melt-quenched amorphous InGaZnO4 (quench rate 3 K/ps), H atom (of a hydroxyl; nearest O at 0.972 and 2.17 Å; its O has Zn at 2.04 Å (which has 5 O), Ga at 2.06 Å (5 O), Zn at 2.15 Å (6 O)) at interstitial H (charge -1; as a hydroxyl; nearest metals Zn at 2.5 Å, Zn at 2.6 Å, Ga at 2.7 Å, Zn at 2.8 Å and Ga at 3.2 Å) | r2SCAN (remark: such values missed their lab check, which had only other elements; a learned potential made the glass; metals trap two of the electrons, and in HSE06 such forms are almost never as stable as charge +1; includes a lasting rearrangement of the glass) | quadrupolar coupling C_Q(²H): 0.275 MHz | quadrupolar asymmetry parameter ηQ: 0.05